Simulation summary

ωB97X-D3(BJ) gives the gas-phase formation of MoClF4 and AlCl2F from MoF5 and AlCl3 via ligand exchange a Mo-F distance (reacting bond in the first reactant) of 1.81 Å, a Mo-F Mayer bond order (reacting bond in the first reactant) of 0.96, a Hirshfeld charge on the Mo in the first reactant of 1.08 e, a Al-Cl distance (reacting bond in the second reactant) of 2.07 Å, a Al-Cl Mayer bond order (reacting bond in the second reactant) of 1.27 and a Hirshfeld charge on the Al in the second reactant of 0.54 e.

RPBE on r2SCAN geometries predicts that the recoil ejection of Br from the surface of initially bare Si(100), with buckled dimers (p(2×2)), then modified (added Br: 6.8 per nm²) (kick along the outward normal to the Br atom, which has 1 Br-Si bond to the surface and is outermost, 1.18 nm² cell at 0 K) (remark: the same calculation in r2SCAN missed its lab check on differences between elements' cohesive energies) has a frozen-atom removal energy (to take neutral Br far away with every atom frozen) of 3.10 eV.

LDA on r2SCAN+rVV10 geometries gives FE BaTiO3 (tetragonal, P4mm, (001) orientation) between the Rh-terminated faces of two RhAl(001) electrodes shorted together (16 cation planes thick, ending in TiO2 below and BaO above, CsCl-type RhAl strained to fit the film, abrupt single-domain model, polarized toward the top interface, reached by spontaneous reversal from the opposite polarity) (remark: the same calculation in HSE06 missed its lab check; the electrode is strained by up to 5.7%; a band edge may be pinned at the Fermi level) an electron barrier (interface that the polarization points away from) of 0.19 eV, an electron barrier (interface that the polarization points toward) of 0.33 eV, a hole barrier (interface that the polarization points away from) of 1.59 eV and a hole barrier (interface that the polarization points toward) of 1.45 eV.

ωB97M-V without VV10//ωB97X-D3(BJ) predicts that gaseous Ni(CO)2(OH2) (name: aquadicarbonylnickel) has a dipole moment of 5.17 D.